First-principles data

crystal  space group  system  theory  remark  surface formation energy [J/m2]
Cd2SiO4  Fddd  (001) surface, 14.8 Å film  PBEsol  -  0.86
MoRh$_{3}$Zn$_{2}$  P4/mmm, No. 123  (101) surface, 10.9 Å slab  PBEsol  -  2.42
MgSc$_{3}$Ni$_{2}$  P4/mmm, No. 123  (101) surface, 9.1 Å slab  r2SCAN+rVV10  -  1.81
Sc$_{2}$Cu$_{2}$Zn$_{3}$  C2/m, No. 12  (100) surface, 4.2 Å slab  HSE12s  doubtful: it includes the strain energy of another functional's geometry  1.30
CaRu$_{2}$As$_{2}$  I4/mmm, No. 139  (100) surface, 8.3 Å slab  r2SCAN  -  1.57
SrMgZn$_{2}$Si$_{2}$  P-3m1, No. 164  (11-20) surface, 8.4 Å slab  PBEsol  -  0.80
Ti$_{2}$Ga$_{3}$  P4/m, No. 83  (100) surface, 15.5 Å slab  HSE06  doubtful: it includes the strain energy of another functional's geometry  1.73
V3PtN  C2/m  (110) surface, 10.6 Å film  HSE06  doubtful: it includes the strain energy of another functional's geometry  2.63
Hf$_{3}$CSb  Cmcm, No. 63  (100) surface, 7.0 Å slab  rev-vdW-DF2  doubtful: it includes the strain energy of another functional's geometry  2.25
Pd3Au3Ag  P63/m  (10-10) surface, 12.9 Å film  r2SCAN  -  1.32
TlNiGaF$_{6}$  P312, No. 149  (11-20) surface, 7.8 Å slab  r2SCAN+rVV10  doubtful: it includes the strain energy of another functional's geometry  0.63
Zr$_{3}$CoGe$_{2}$  Pnma, No. 62  (001) surface, 5.2 Å slab  HSE06  doubtful: it includes the strain energy of another functional's geometry  1.82
Pd$_{2}$Ni  I4/mmm, No. 139  (001) surface, 5.4 Å slab  r2SCAN  doubtful: it includes the strain energy of another functional's geometry  1.58
molybdenum sesquioxide  R-3c, No. 167  (11-20) surface, 9.3 Å slab  HSE06  doubtful: it includes the strain energy of another functional's geometry  2.13
Mg13Mn  C2/m  (100) surface, 12.3 Å film  PET-OMat-S (machine-learned potential)  not the ground state  0.63
WMo2Ge6  Immm  (010) surface, 16.4 Å film  HSE06  doubtful: it includes the strain energy of another functional's geometry  1.82
Rb$_{2}$LiVS$_{4}$  Fddd, No. 70  (010) surface, 6.5 Å slab  PBEsol  -  0.19
hafnia  Pmn2$_{1}$, No. 31  (100) surface, 3.4 Å slab  PBEsol  -  1.32
Ba$_{2}$PtCu  R3m, No. 160  (11-20) surface, 6.7 Å slab  HSE06  doubtful: it includes the strain energy of another functional's geometry  0.50
NbNiSn  F-43m, No. 216  (110) surface, 10.5 Å slab  PBEsol  -  1.57
HfTa3Si2  Fmm2  (110) surface, 6.6 Å film  HSE06  doubtful: it includes the strain energy of another functional's geometry  2.68
ZnO2  Pa-3  (110) surface, 6.9 Å film  HSE06  -  1.28
La2AsTe  R-3m  (10-10) surface, 11.4 Å film  HSE06  doubtful: it includes the strain energy of another functional's geometry  1.11
Hf$_{2}$Al  I4/mcm, No. 140  (100) surface, 10.1 Å slab  BLYP  doubtful: it includes the strain energy of another functional's geometry  1.66